BaCa$_4$Cd (space group P4/mmm, no. 123) was studied in AM05, where its cell volume per atom equals 37 Å³/atom. Within evGW@r2SCAN, HfZr$_2$TiO$_8$ (space group P-42m, no. 111) (-1% biaxial strain in the (100) plane) is found to have a computed lowest direct bandgap of 6.200 eV. Within PBEsol, TiSiO4 (space group Cmmm) (+1.5% shear strain between [010] and [001]) (remark: without LO-TO splitting) is found to have a highest Γ-point phonon frequency of 849 cm⁻¹. HfSnO$_4$ (space group Cmmm, no. 65) (at 2.5 GPa) was studied in PET-MAD-S 1.6+D3(BJ) (machine-learned potential) (remark: without LO-TO splitting), where its highest Γ-point phonon frequency equals 800 cm⁻¹.